Calculated properties

Sr2Pt2In (space group Immm), element: H by the filling of voids (a learned potential's choice of filling) => hydrogen atoms accommodated per host formula unit 4